Simulation summary

Calculations on the (100) surface of YPd2Zn4 (P42/mnm) (11.0 Å film) with optB88-vdW yield an electronic DOS in a window of about ±0.2 eV centered on the Fermi energy of 0.484 states/eV per atom.